Compound  Theory  Remark  Reaction energy (each species adsorbed separately) [eV]
the reaction Al(CH3)* → Al* + CH3* on Pt(111)  rev-vdW-DF2  this method puts whole depositions too far uphill  0.55